Computed values

formula & system & method & remark & E(reacted glass) + E(gas-phase by-product) − E(pristine glass) − E(gas-phase reactant) [eV] \\
\hline
hydrogenated a-SiC containing 42 atom % H (Si₄₀C₄₄H₆₀ supercell) & reaction Si-H + HBr → Si-Br + H2 of one molecule with one Si-H bond, one representative 1.48 Å bond, attacked Si coordinated by 1 H and 3 C, leaving H by 1 Si & rev-vdW-DF2 on r2SCAN+rVV10 geometries & the same calculation in r2SCAN+rVV10 missed its lab check on reaction energies; the glass is a bond-switching model & -0.39 \\